First-principles data

DD-RSH-CAM run on trigonal WTiBaO6 [P312, #149] finished: calculated min. direct gap = 6.106 eV
LC-ωPBE run on monoclinic Pb2CaSrTeS3 [Pm, #6], in the SrCaSn2TeS3 lattice finished: calculated min. direct gap = 6.467 eV